SevenNet-0 (machine-learned potential) gives spinel CrCuS<sub>4</sub>Ti (space group Imma) a mixing energy relative to CuTi<sub>2</sub>S<sub>4</sub> and CuCr<sub>2</sub>S<sub>4</sub> in the Fd-3m structure of -8.920 meV atom⁻¹.